Calculated properties

crystal & symmetry & case & functional & remark & result \\
\hline
4H-SiC & P63mc & P on Si's site next to a vacancy of C, on the hexagonal site of Si and the quasi-cubic site of C, net spin 1 μB at charge 0 and 0 μB at charge -1 & r²SCAN & such values missed their lab check & emission FWHM at 0 K for hole capture in charge state -1 0.35 eV \\
monoclinic HfO₂ & - & interstitial H atom neighboring a substitutional W impurity at the Hf site, spin magnetic moments of 2 and 1 μB in charge states -1 and -2, respectively, metastable in charge state -1 & HSE06 & the host also self-traps holes; such values missed their lab check & emission FWHM at 0 K for hole capture in charge state -2 0.50 eV \\
α-Al2O3 & R-3c & interstitial Pt, net spin 1 μB at charge -1 and 0 μB at charge -2, in a metastable form at charge -2 & HISS & one charge is never the lowest (negative U); such values missed their lab check & emission bandwidth at 0 K for electron capture by a center of charge -1 0.55 eV; emission FWHM at 0 K for hole capture in charge state -2 0.59 eV \\